* monoclinic Na2SnCl4F2 (C2/m): r²SCAN average nearest-neighbor distance for fluorine atoms 2.017 angstrom, average nearest-neighbor distance for chlorine atoms 2.426 angstrom
* monoclinic Rb2KPdCl4F2 (C2/m): r²SCAN average nearest-neighbor distance for fluorine atoms 1.971 angstrom, average nearest-neighbor distance for chlorine atoms 2.463 angstrom
* monoclinic Na2H2Cl3F (Pm): r²SCAN average nearest-neighbor distance for fluorine atoms 0.997 angstrom, average nearest-neighbor distance for chlorine atoms 1.643 angstrom
* monoclinic SrZn2F6 (C2/m): r²SCAN average nearest-neighbor distance for fluorine atoms 2.006 angstrom